{"formula": "Ba2N (dibarium nitride)", "sg": "R-3m, no. 166", "case": "r2SCAN structure", "xc": "PBEsol + Boltzmann transport with a constant relaxation time", "remark": "the same calculation in r2SCAN missed its lab check on Hall coefficients for a constant mean free path; without dispersion, so weakly bound layers or chains may lie too far apart; so anisotropic that a polycrystal's value can lie far from the mean", "normal Hall coefficient at 295 K (low field along a, negative for n-type conduction) [×10⁻¹⁰ m³/C]": -9.88, "R_H (ordinary, B → 0, B ∥ c, T = 295 K, negative if electron-like) [×10⁻¹⁰ m³/C]": -4.31, "direction-averaged initial slope dρ_H/dB of the ordinary Hall resistivity at 295 K (negative if electron-like) [×10⁻¹⁰ m³/C]": -8.02}
{"formula": "sulfur substituted for titanium at the (131) twin boundary in C54-structured TiSi2", "case": "one solute atom per 0.73 nm², with a the shortest axis and c the longest", "xc": "r2SCAN", "remark": "not checked against measurements", "Rice-Wang change in cleavage work per impurity atom (negative when embrittling), impurity left in place on cleavage [eV]": -3.00, "work of separation with solute minus that without, per area (solute not moved to another surface site after cleavage) [J/m²]": -0.66, "segregation energy at the free surface without solute redistribution after cleavage, zero at a substitutional site in bulk TiSi2 (negative = segregates) [eV]": -3.79}
{"formula": "Si", "sg": "Fd-3m", "case": "interstitial W at the 90° Shockley partial, Burgers vector 1/6⟨112⟩, line along ⟨110⟩, glide plane (111), core structure: glide set, with the double-period reconstruction, one defect per 15.4 Å of line", "xc": "dielectric-dependent r2SCAN hybrid on r2SCAN geometries", "remark": "the same calculation in r2SCAN missed its lab check", "defect–dislocation interaction energy at defect charge q = 0, with attraction counted as positive [eV]": 0.47}
{"formula": "(Zn, Nb)-codoped GaN in the rocksalt structure (8.33% and 4.17% of cation sites, respectively)", "case": "stress-free, one quasi-random Ga42Zn4Nb2N48 cell", "xc": "r2SCAN", "remark": "not checked against measurements", "a-axis length [Å]": 4.246}
{"formula": "CH3-covered Si-terminated IrSi(011) (cell axes b < a < c)", "case": "1.57 nm² cell", "xc": "r2SCAN+rVV10//rev-vdW-DF2", "remark": "not checked against measurements", "mean energy of adsorption per adsorbed species at 10.2 nm⁻² (more negative = stronger binding, zero = unbound) [eV]": -2.11}
{"formula": "antipolar orthorhombic (Pbca) HfO2 with In on 12.5% of the cation sites and Nb on 12.5% of the cation sites", "case": "stress-free, one quasi-random Hf24In4Nb4O64 cell", "xc": "LDA", "remark": "not checked against measurements", "shortest pseudocubic lattice parameter [Å]": 4.943, "second-longest pseudocubic lattice parameter [Å]": 5.003, "long-axis lattice parameter of the pseudocubic cell [Å]": 5.172}
{"formula": "free-standing Hf0.5Zr0.5O2 slab (parent phase: tetragonal P42/nmc, orientation: (100), cation layers: 8)", "case": "indexed on a 3.6 × 3.6 × 5.2 Å cell, Hf and Zr in alternate planes, with 1 H2O taken up on each face per 37 Å² cell", "xc": "one-shot HSE06 on r2SCAN+rVV10 orbitals and geometries", "remark": "not checked against measurements; it may have no barrier to the lower form; only metastable", "energy with respect to the bulk monoclinic (P21/c) phase and isolated H2O at 0 K [meV per cation]": 302.8}
{"formula": "the gas-phase dissociation SiCpMe2⁺ → SiMe2⁺ + Cp", "xc": "ωB97M-V//ωB97X-D3(BJ)", "remark": "not checked against measurements", "fragmentation energy at 0 K [eV]": 4.24}
{"formula": "m-hafnia", "case": "chromium in an interstitial position", "xc": "r2SCAN", "Cr–O nearest-neighbour bond length for charge +5 [Å]": 1.74, "Cr–O nearest-neighbour bond length for charge +4 [Å]": 1.81, "Cr–O nearest-neighbour bond length for charge +3 [Å]": 1.91, "Cr–O nearest-neighbour bond length for charge +2 [Å]": 1.93, "Cr–O nearest-neighbour bond length for charge +1 [Å]": 1.97, "Cr–O nearest-neighbour bond length for charge 0 [Å]": 2.01}
{"formula": "4H-silicon carbide", "case": "oxygen–phosphorus complex (O_C–P_C), in its lowest form at each charge", "xc": "DD-r2SCAN", "remark": "the pair may not be bound; its two charges lie on unlike sites or axes; not checked against measurements", "transition level ε(3+/1+) measured from the VBM [eV]": 1.40, "pressure coefficient of the energy separation from the VBM up to the (+3/+1) level [meV/GPa]": 6, "rate of change with pressure of E_C − E_T for the (+3/+1) level [meV/GPa]": -3}
{"formula": "formation of [Ta(C4H4O6)(OH)3(H2O)] from [TaO(OH)3(H2O)2] and C4H6O6 in aqueous solution with release of 2 H2O", "case": "ligand, in any protonation state: L-tartrate", "xc": "ωB97M-V/C-PCM//B3LYP-D4 with no outer waters", "remark": "not checked against measurements, and ωB97M-V/SMD's mean absolute error on binding constants is 8.1 log units", "log10(K_eq) at T = 25 °C": 14.0}
{"formula": "rock-salt TiN", "sg": "Fm-3m", "case": "O migration by the vacancy mechanism, path: the lowest for long-range travel, on N's site, paired with a vacancy of N", "xc": "PBEsol", "remark": "a rival form or path lies close; it may have changed its form; not checked against measurements", "E_m at -2% biaxial (001) in-plane strain, most favourable orientation [eV]": 3.469}